Ca2GePt2 in Fdd2, (011) face by r2SCAN → surface energy σ 1.02 J m⁻²
Nd2Pt2O7 in Fd-3m by r2SCAN → shear modulus of elasticity 88.9 GPa, E-modulus 233 GPa